formula & symmetry & system & theory & remark & substitution energy [eV] \\
\hline
ordered Sc$_{0.2}$In$_{0.8}$N & #8 & Si$_{In}$ (site 4 of 4), 1-in-12 replacement & r²SCAN & - & -2.0 \\
Ba$_{2}$CaAl$_{2}$As$_{4}$ & #2 & Sn$_{Al}$, 1-in-8 replacement & r²SCAN & doubtful & 1.6 \\
GaAl6P4As3 & Imm2 & C substituting for P (site 2 of 2), 1 in 8 & LDA & doubtful: it includes the strain energy of another functional's geometry & 2.5 \\
MgY3Ag4 & P4/mmm & Sc substituting for Y (site 3 of 3), 1 in 12 & MS-PBEl & doubtful: it includes the strain energy of another functional's geometry & 0.2 \\
zirconium diselenide (ZrSe$_{2}$) & #129 & As$_{Se}$ (8-fold site), 1-in-16 replacement & PBEsol & doubtful: it relaxed to a cell whose proportions differ from the given one's by over 8% & 0.6 \\
W2MoS4Se2 & P-6m2 & V substituting for Mo, 1 in 4 & rVV10 & - & 0.1 \\
Sc$_{2}$TiMnSi$_{2}$ & #115 & Fe$_{Mn}$, 1-in-4 replacement & r²SCAN & doubtful & 0.3 \\
V$_{2}$CoPd & #123 & Ag$_{Pd}$, 1-in-8 replacement & PBEsol & - & 1.2 \\
In$_{7}$GaTe$_{4}$Se$_{4}$ & #6 & P$_{Te}$ (site 1 of 4), 1-in-8 replacement & r²SCAN+D3(BJ) & - & 1.3 \\
Ca2Nb2O7 & Fd-3m & Y substituting for Ca, 1 in 8 & HSE06 & doubtful: it includes the strain energy of another functional's geometry & -1.2 \\
Nb$_{3}$Mo$_{3}$SnGe & #146 & In$_{Sn}$, 1-in-4 replacement & PET-OMAD-S (machine-learned potential) & - & 0.7 \\
Ga$_{4}$AlAs$_{2}$Sb$_{3}$ & #8 & Sn$_{Sb}$ (site 3 of 3), 1-in-9 replacement & PBEsol & - & 0.8 \\
Cu3SbTe4 & I-42m & Ag substituting for Cu (site 2 of 2), 1 in 12 & r²SCAN+SOC & doubtful: it includes the strain energy of another functional's geometry & 0.2 \\
Zr$_{3}$SiO$_{8}$ & #121 & F$_{O}$ (4-fold site), 1-in-32 replacement & PBEsol & - & 1.8 \\
Ni$_{2}$AuSn$_{4}$ & #166 & Zn$_{Au}$, 1-in-4 replacement & SOGGA & doubtful: it includes the strain energy of another functional's geometry & 0.4 \\
B4P2AsSb & Cm & S substituting for As, 1 in 4 & PBEsol & - & 1.0 \\